Simulation summary

We ran MS2 on a (001) slab of tetragonal KBH$_4$ (slab thickness = 16.3 Å) and found that its calculated direct gap E$_g$,dir is 6.421 eV.

We ran GGA-PBEsol on TaNb$_2$Mo$_9$ (Immm) and found that its longitudinal wave speed c$_L$ in a polycrystal is 6.177 km/s, its polycrystalline shear wave velocity is 3.249 km/s and its Debye temperature from elastic constants is 431.1 K.

We ran TASK on a (11$\bar{2}$0) slab of HgSnSe (P3m1) (slab thickness = 6.2 Å) and found that its calculated band gap is 2.23 eV.

When the (110) surface of Cs2WBr6 (Fm-3m) (11.2 Å film) is calculated with HSE06 (remark: doubtful), the calculated direct gap E$_g$,dir is 0.599 eV.

When the (100) surface of Au2Cu2SnSb (I4mm) (8.3 Å film) is calculated with r²SCAN, the work function is 4.54 eV.

We ran PET-OMat-S (machine-learned potential) on Hf$_3$ZrBi$_2$P$_2$ (P3m1) and found that its Voigt–Reuss–Hill shear modulus is 52.25 GPa, its Young's modulus (Voigt–Reuss–Hill average) is 135.4 GPa, its C$_{11}$ is 155.5 GPa, its C$_{12}$ is 82.22 GPa, its C$_{13}$ is 85.70 GPa and its C$_{33}$ is 179.3 GPa.

When an Ir dopant on a Co site in Ca$_2$CoNiN$_2$ (Pmmm) (substitution level 1/4) is calculated with r²SCAN (remark: doubtful: the cells may be in different spin or electronic states, so their differences needn't come from the stated change), the substitutional energy is -0.95 eV.

When a (11$\bar{2}$0) slab of LaAlSi$_2$ (P$\bar{3}$m1) (slab thickness = 8.3 Å) is calculated with r²SCAN, the electronic density of states near the Fermi level (within about 0.2 eV) is 0.369 states/eV per atom.

When Ta$_2$Pt$_3$S$_2$Se$_8$ (C2/m) is calculated with MS0, the electronic density of states near the Fermi level (within about 0.4 eV) is 0.287 states/eV per atom.

We ran r2SCAN+D3(BJ)-ATM on a (10$\bar{1}$0) slab of Hf$_6$GaSb$_2$ (P$\bar{6}$2m) (slab thickness = 13.0 Å) and found that its electronic density of states near the Fermi level (within about 0.2 eV) is 0.822 states/eV per atom.

We ran GGA-PBEsol on FrNaH$_2$ (P4/nmm) and found that its C$_{13}$ is 3.65 GPa, its C$_{33}$ is 31.36 GPa, its C$_{44}$ is 6.48 GPa and its ν$_H$ is 0.289.

We ran PET-MAD-S 1.6+D3(BJ) (machine-learned potential) on LaOAt (P4/nmm) and found that its minimum optical phonon frequency ω$_{min}$ at the Γ point (imaginary modes negative) is 46.71 cm^-1.

We ran EAM (force field) on the (001) surface of AuAg (Imma) (12.1 Å film) and found that its surface energy σ is 1.04 J/m^2.

We ran HSE06 on a neutral Sb-on-As antisite (site 2 of 2) in In8PAs6Sb (Fmm2) (32-atom cell) and found that its calculated largest energy gap near the Fermi level is 0.413 eV and its calculated electronic gap between occupied and empty levels is 0.413 eV.

When ZrTi2Mn (P4/mmm) is calculated with PET-OMat-S (machine-learned potential), the bulk modulus K is 117 GPa.

When the (100) surface of Y2Pd2Au (P4/mbm) (3.7 Å film) is calculated with HSE06 (remark: doubtful), the work function is 3.71 eV.

When a neutral O self-interstitial in CaTiO$_3$ (R$\bar{3}$) (40-site supercell, all Δμ = 0 relative to the elemental phases) is calculated with r²SCAN, the E$_{form}$ is 1.13 eV.

We ran GGA-PBEsol on a (100) slab of SnGe$_4$Si (I$\bar{4}$m2) (H-terminated 6.1 Å slab) and found that its calculated direct gap E$_g$,dir is 1.040 eV.

When an atomically thin sheet of VPtSSe$_3$ (Cm) (2-layer-thick film) is calculated with LDA, the electronic density of states near the Fermi level (within about 0.2 eV) is 0.452 states/eV per atom, the spin polarization near E$_F$ is 58.26 % and the largest local magnetic moment (spin contribution) is 1.022 μB.

When a Ge dopant on an Al site (next to 6 Ag and 4 Al) in YAg$_7$Al$_5$ (C2) (substitution level 1/10) is calculated with v2-sregTM, the electronic density of states near the Fermi level (within about 0.4 eV) is 0.304 states/eV per atom.

When a neutral Hf-on-Nb antisite in Hf$_3$NbC$_2$Si$_2$ (P3m1) (32 atoms per supercell) is calculated with PBEsol+DMFT, the highest long-lived on-site d-electron moment in the paramagnetic (PM) phase is 0.111 μB and the maximum instantaneous local moment of a d shell is 1.696 μB.

We ran GGA-PBEsol on Pt substituting for Ag in Mg4PdAg2 (R-3m) (1 in 8) and found that its electronic density of states near the Fermi level (within about 0.4 eV) is 0.335 states/eV per atom.

When a (11$\bar{2}$0) slab of InGa$_3$AsSb$_3$ (R3m) (slab thickness = 10.8 Å) is calculated with LDA (remark: doubtful: it includes the strain energy of another functional's geometry), the surface energy σ is 0.57 J/m^2.

When In$_2$Al$_3$P$_4$Sb (R3m) is calculated with GGA-PBEsol, the minimum optical phonon frequency ω$_{min}$ at the Γ point (imaginary modes negative) is 39.91 cm^-1.